Computed values

formula & symmetry & case & functional & result \\
\hline
AcGaF₆ & R3̄m, No. 166 & - & DFT (r2SCAN) & density of states effective mass for electrons 0.48 m_e; effective density of states at the conduction band edge at 300 K 8.4e+18 cm^-3; gap to the next-higher conduction band 2.94 eV; m_h 2.7 m_e; DOS effective mass m*_DOS (holes) 3.5 m_e; effective valence band density of states (300 K) 1.6e+20 cm^-3 \\
Cs₅BiF₂ & Cmcm, No. 63 & - & r2SCAN+rVV10 & E above hull 54 meV atom⁻¹; E_coh per atom 2.70 eV/atom; crystallographic density D_x 4.62 g/cm³; formation energy per atom including spin-orbit coupling -1.674 eV/atom \\
PrCdGa & P-62m & - & DFT (r2SCAN) & density of states at the Fermi energy 0.13 per eV per atom \\
K₃Na₃SnI₈ & R3̄m, No. 166 & 119Sn Mössbauer spectroscopy & r2SCAN+rVV10 & isomer shift at Sn nuclei (CaSnO₃ or SnO₂ standard) 4.07 mm/s; nuclear quadrupole splitting of Sn -0.04 mm/s; main component V_zz of the EFG tensor at Sn 0.46 ×10²¹ V/m²; asymmetry parameter of the electric field gradient at Sn 0.00 \\
NaCdAsO₄ & Pnma, No. 62 & - & DFT (r2SCAN) & K/μ 2.40; compressional wave velocity 5.13 km s⁻¹; transverse elastic wave velocity v_t 2.65 km s⁻¹; average elastic wave velocity v_m 2.97 km s⁻¹; Debye temperature 370 K; minimum phonon thermal conductivity 1.0 W/mK \\
La₈Au₂C & C2/m, No. 12 & - & DFT (r2SCAN) & shear modulus μ 14.7 GPa; Young modulus 37.4 GPa; Poisson coefficient 0.27; crystallographic density D_x 7.10 g/cm³; incompressibility K 25.5 GPa; universal anisotropic index 1.1 \\
USnF₆ & P2/c, No. 13 & - & r2SCAN+rVV10 & m*_e (∥ layers) 24 m_e; density of states effective mass for electrons 20 m_e; effective density of states at the conduction band edge at 300 K 2.3e+21 cm^-3; energy of the next same-spin conduction band above the lowest conduction band 0.00 eV; ΔE from CBM to opposite-spin CBM 0.93 eV; m_h 18 m_e \\
Sr₃CrN₄ & Pbca, No. 61 & - & DFT (r2SCAN) & average Bader volume of Sr 18.2 Å^3; average Bader volume of Cr 7.7 Å^3; average Bader volume of N 18.5 Å^3 \\
K₂TiF₅ & Pnma, No. 62 & - & r2SCAN+U & bulk elastic modulus 40 GPa \\
Sn₂SBrCl & P2/c, No. 13 & - & r2SCAN+rVV10 & density of states effective mass for electrons 0.36 m_e; effective density of states at the conduction band edge at 300 K 5.4e+18 cm^-3; gap to the next-higher conduction band 0.69 eV; m_h 0.31 m_e; DOS effective mass m*_DOS (holes) 0.39 m_e; effective valence band density of states (300 K) 6e+18 cm^-3 \\
Sc₅Mg₄Ti & P4/mmm, No. 123 & - & DFT (r2SCAN) & volume 22.9 Å³/atom \\
Hf₄GaC₂Se & P6̄m2, No. 187 & - & DFT (r2SCAN) & imaginary part of the interband dielectric function at 0.5 eV 42; imaginary part of the interband dielectric function at 0.75 eV 34; imaginary part of the interband dielectric function at 1 eV 28; imaginary part of the interband dielectric function at 1.25 eV 23; imaginary part of the interband dielectric function at 1.5 eV 21; imaginary part of the interband dielectric function at 2 eV 17 \\
Fe₁₅GaGe₄ & P4/mmm, No. 123 & - & DFT (r2SCAN) & magnetisation μ_0M 1.82 T; spin polarization at the Fermi level 18 % \\
Sc₂Rh₃Zn₂ & C2/m, No. 12 & - & DFT (r2SCAN) & C46 9.9 GPa \\
HgInSeI & P3m1, No. 156 & - & r2SCAN+rVV10 & density of states effective mass for electrons 0.14 m_e; effective density of states at the conduction band edge at 300 K 1.3e+18 cm^-3; gap to the next-higher conduction band 2.52 eV; m_h 0.44 m_e; DOS effective mass m*_DOS (holes) 1.3 m_e; effective valence band density of states (300 K) 3.8e+19 cm^-3 \\
K5AtO6 & C2/m & - & DFT (r2SCAN) & calculated energy band gap 1.51 eV \\
Ti4CrZn3 & P4/mmm & - & DFT (r2SCAN) & Ti 3d orbital occupancy per atom 3.1; barycentre of the filled part of the Ti 3d band referenced to the Fermi energy -1.46 eV; Cr 3d orbital occupancy per atom 5.2; barycentre of the filled part of the Cr 3d band referenced to the Fermi energy -1.57 eV; Zn 3d orbital occupancy per atom 9.9; barycentre of the filled part of the Zn 3d band referenced to the Fermi energy -7.24 eV \\
BaBe₂H₆ & C2/c, No. 15 & - & r2SCAN + SOC & band gap E_g including spin-orbit coupling (r2SCAN) 2.98 eV \\
Rb₂CaCl₃F & Immm, No. 71 & - & r2SCAN+rVV10 & density of states effective mass for electrons 0.44 m_e; effective density of states at the conduction band edge at 300 K 7.4e+18 cm^-3; gap to the next-higher conduction band 0.73 eV; m_h 3.4 m_e; DOS effective mass m*_DOS (holes) 3.7 m_e; effective valence band density of states (300 K) 1.8e+20 cm^-3 \\
K₅HBr₄ & I4/mmm, No. 139 & - & r2SCAN+rVV10 & CBM effective mass 0.45 m_e \\
Sc₅Rh₂Ga₅ & Immm, No. 71 & - & DFT (r2SCAN) & main component V_zz of the EFG tensor at Rh -6.41 ×10²¹ V/m²; asymmetry parameter of the electric field gradient at Rh 0.22 \\
filled skutterudite BaCo₄Sb₁₂ & - & - & DFT (r2SCAN) & magnetic moment at the Co site 0.63 Bohr magnetons \\
Pd₄AuAl & C2/m, No. 12 & - & DFT (r2SCAN) & DOS(E_F) (with SOC) 0.38 per eV per atom \\
Mg₇In₂Ga & P3m1, No. 156 & - & DFT (r2SCAN) & In 5s orbital occupancy per atom 1.6; barycentre of the filled part of the In 5s band referenced to the Fermi energy -5.92 eV; In 5p orbital occupancy per atom 4.0; barycentre of the filled part of the In 5p band referenced to the Fermi energy -2.07 eV; Ga 4s orbital occupancy per atom 1.7; barycentre of the filled part of the Ga 4s band referenced to the Fermi energy -6.39 eV \\